First-principles data

AlBNP in Pmc2₁, -1.5% (100) biaxial strain; PET-OMat-S+D3(BJ) (machine-learned potential); strain-induced change in total energy 6.295 meV atom⁻¹; half-trace of the in-plane stress tensor (compression negative) -6.001 GPa
ordered In₀.₂₅Ga₀.₂₅Al₀.₅N in R-3m, uniaxially strained by -2% along [0001]; r2SCAN; strain-induced change in total energy 6.781 meV atom⁻¹; uniaxial normal stress (compression negative) -11.00 GPa
CsAlS₂ (cesium aluminum sulfide) in C2/c, +2.4% [010] uniaxial strain, lateral dimensions fixed; rev-vdW-DF2; strain-induced change in total energy 1.373 meV atom⁻¹; uniaxial normal stress (compression negative) 0.580 GPa
CaPdF6 in Fm-3m, +3% biaxial strain in the (111) plane, other dimensions held; r2SCAN; strain-induced change in total energy 11.71 meV atom⁻¹; half-trace of the in-plane stress tensor (compression negative) 3.273 GPa